DFT results

bare In0.5Ga0.5As(110), recoil ejection of As from the surface, kick 25° from the outward normal at a random open azimuth to the As atom, which has 2 As-In and 1 As-Ga bonds to the surface and is outermost, 1.46 nm² cell at 0 K, one trajectory after a recoil of 7.719 eV; r2SCAN molecular dynamics; instantaneous E$_k$ of As in the surface-normal direction at 156.65 fs: 0.60 eV; instantaneous E$_k$ of As in the surface-normal direction at 197.37 fs: 0.42 eV; instantaneous E$_k$ of As in the surface-normal direction at 252.64 fs: 0.30 eV